In₂Si₂O₇ [Fd3̄m]; vdW-DF; calculated E_gap: 2.09 eV
BaFeSi₃ (barium iron silicide), thin film exposing the (100) face, ca. 8 Å thick, in the ordered crystal's own setting, outermost Fe sites occupied by Cu; vdW-DF-cx; calculated E_gap: 0.00 eV
ZrMo₂SiC₄ [P3m1], (112̄0) facet, d_slab = 6.8 Å; HISS+SOC (remark: doubtful); calculated E_gap: 0.31 eV
LiZrRhPb intermetallic [F4̄3m]; HSE06; calculated E_gap: 1.58 eV
Hf₃Pd₅ intermetallic [P4/mmm], (110) facet, d_slab = 7.2 Å; r2SCAN; calculated E_gap: 0.00 eV
La₂Ni₂Ag intermetallic [P4/mbm], (101) facet, d_slab = 8.5 Å; HSE06; calculated E_gap: 0.00 eV
NaO [C2/m]; PBEsol; calculated E_gap: 2.04 eV
YTi₆Sn₄ intermetallic [R3̄m], (101̄1) facet, d_slab = 9.6 Å; HSE06; calculated E_gap: 0.00 eV